First-principles data

* ScTi$_3$C$_4$ (Pm$\bar{3}$m): PBE crystallographic density D$_x$ 4.59 g/cc, E$_{hull}$ (compound itself excluded from the hull) 103 meV/atom, cohesive energy per atom 7.06 eV/atom, density of states at the Fermi energy 0.27 per eV per atom
* SmAgAs2 (P4/nmm): r²SCAN crystallographic density D$_x$ 8.00 g/cc, E$_{hull}$ (compound itself excluded from the hull) 16 meV/atom, density of states at the Fermi energy 0.20 per eV per atom
* SrHgHf2O6 (R32): r2SCAN+rVV10 crystallographic density D$_x$ 9.29 g/cc, E$_{hull}$ (compound itself excluded from the hull) 55 meV/atom, cohesive energy per atom 6.38 eV/atom
* CrB-type YGe (Cmcm): r²SCAN crystallographic density D$_x$ 5.90 g/cc, E$_{hull}$ (compound itself excluded from the hull) -37 meV/atom, cohesive energy per atom 4.98 eV/atom, density of states at the Fermi energy 0.44 per eV per atom
* BaBi$_3$O$_4$Te$_2$ (Amm2): r²SCAN crystallographic density D$_x$ 7.85 g/cc, E$_{hull}$ (compound itself excluded from the hull) 35 meV/atom, cohesive energy per atom 3.81 eV/atom, density of states at the Fermi energy 0.28 per eV per atom
* monoclinic TiO (C2/m): PBE crystallographic density D$_x$ 4.89 g/cc, E$_{hull}$ (compound itself excluded from the hull) 43 meV/atom, cohesive energy per atom 6.72 eV/atom, density of states at the Fermi energy 0.33 per eV per atom; vs lab value: density = 4.93 g/cm³ (α, monoclinic, theoretical density); TiO (cubic, Fm-3m): cohesive energy = 6.4335 eV per atom (0 K)
* CsBaAs (P4/nmm): r²SCAN crystallographic density D$_x$ 4.17 g/cc, E$_{hull}$ (compound itself excluded from the hull) 34 meV/atom, cohesive energy per atom 2.82 eV/atom
* (C4H8S2)(Br2) (P-1): r2SCAN+D4 crystallographic density D$_x$ 2.28 g/cc, E$_{hull}$ (compound itself excluded from the hull) 68 meV/atom
* MnTcO$_3$ (R3): r2SCAN+U crystallographic density D$_x$ 5.97 g/cc
* PbSeS$_6$ (C2): PBE crystallographic density D$_x$ 3.24 g/cc, E$_{hull}$ (compound itself excluded from the hull) 87 meV/atom, cohesive energy per atom 3.04 eV/atom
* palladium(II) bromide (R$\bar{3}$m): r2SCAN+rVV10 crystallographic density D$_x$ 5.87 g/cc, E$_{hull}$ (compound itself excluded from the hull) 56 meV/atom, cohesive energy per atom 2.81 eV/atom; vs lab value: PdBr2 (P21/c): cohesive energy = 2.47 eV per atom (heats of formation); PdBr2 (amorphous): density = 5.173 g/cm³ (288 K)
* cadmium hydroxide (Fdd2): r2SCAN+D4 crystallographic density D$_x$ 5.29 g/cc, E$_{hull}$ (compound itself excluded from the hull) 28 meV/atom; vs lab value: Cd(OH)2 (P-3m1): density = 4.79 g/cm³ (given as specific gravity)